According to DFT-HSE06, Y on Ti's site next to interstitial H in anatase TiO2 [I41/amd] (charge +1, spin 1/2, about Cs symmetry, nucleus: O with 3 Ti at 1.92 to 1.99 Å, 2.69 Å from the atom with the most spin, mean of 2 alike) (remark: a lower, rearranged state exists; the sign means little, as η is near 1) has an oxygen-17 quadrupole coupling constant (QCC) of 1.20 MHz and an asymmetry of the EFG tensor of 0.98.